r2SCAN run on Hf4Ru7Si6 in Im-3m finished: Hf-5d N(EF) per eV per Hf atom = 0.22, Ru-4d N(EF) per eV per Ru atom = 0.49, Si-3p N(EF) per eV per Si atom = 0.24
r2SCAN run on tetragonal Zr₃MnRu₂ in P4/mmm finished: density of electronic states at εF = 0.49 per eV per atom
r2SCAN+U run on monoclinic Pu₂BrCl₅ in Pm finished: volume = 26.3 Å³/atom
r2SCAN run on Ag6(AsF6)F6 in R-3 finished: magnetization = 0.040 T, spin polarization ratio at the Fermi level = -92 %